tetragonal Ba2HfS2Te2 (I4/mmm, No. 139) was studied in r²SCAN, where its ρ equals 5.835 g cm⁻³, its average nearest-neighbor distance equals 2.878 Å, its length of lattice vector a equals 5.010 Å, its c-axis length equals 17.52 Å and its average distance from the Hf site to its 4 nearest neighbors equals 2.505 Å.
Within r²SCAN+D3(BJ)-ATM, rhombohedral Ag2GeTeO6 (R3, No. 146) is found to have an electron effective mass of 0.28 m₀.
Within SevenNet-0 (machine-learned potential), monoclinic Ba2AgAuSb2 (Pc, No. 7) (uniaxial [100] strain of -0.5%) is found to have an energy relative to the unstrained structure of 0.077 meV atom⁻¹ and a σ_uniaxial (tensile > 0) of -0.146 GPa.
cubic LiTiRhGe (F-43m, No. 216) was studied in r²SCAN, where its ΔH_f equals -0.79 eV/atom.
tetragonal ZnIn2SnN4 (I-42m, No. 121) was studied in MACE-MPA-0+D3(BJ) (machine-learned potential), where its minimum optical phonon frequency ω_min at the Γ point (imaginary modes negative) equals 121.4 cm^-1.
Within M06-SX, tetragonal Rb2AsCl5 (I4mm, No. 107) is found to have a theoretical lowest direct bandgap of 4.636 eV.
Sr4Sb2O (I4mm) (-2% uniaxial strain along [001]) was studied in r²SCAN, where its volume per atom equals 30.4 Å³/atom.
Within LDA+U, rhombohedral ZnAl2TiO6 (R3, No. 146) is found to have a stiffness matrix element C33 of 354.0 GPa, a stiffness matrix element C44 of 94.59 GPa, a highest Γ-point phonon frequency of the simulation cell of 718.1 cm^-1, a Poisson's ratio ν_H in the Hill approximation of 0.296, a polycrystalline longitudinal elastic wave velocity v_l of 8.803 km s⁻¹ and a transverse acoustic velocity v_T in polycrystalline form of 4.738 km s⁻¹.